Computed values

Compound & Case & Theory & Remark & Result \\
\hline
S substituting for Si at the coincidence interface of Si-terminated CoSi2(111) with bcc Ta(110) & one solute atom per 1.22 nm², matched at 5:8 surface cells, rotated by 24.7°, Ta strained by 0.5% and -1.5% & r2SCAN & not checked against measurements; an idealized interface, with no sites tried inside the Ta; the conductor would break within itself first & free-surface segregation energy from a substitutional site in bulk CoSi2 (negative if bound) (solute on the Ta fracture surface) -3.14 eV \\
P incorporated on the Si sublattice where Si-terminated CoSi$_2$(111) meets Ta-terminated WC-type TaN(0001) in a coincidence lattice & one solute atom per 0.86 nm², with TaN strained -2.2% and -2.2% to fit a 7:12 surface-cell match at 10.9° rotation & r2SCAN & not checked against measurements; an idealized interface, with no sites tried inside the TaN; the conductor would break within itself first & ΔE$_{FS}$ of a substitutional solute, bulk CoSi$_2$ site to CoSi$_2$ fracture surface (negative if bound) -0.87 eV \\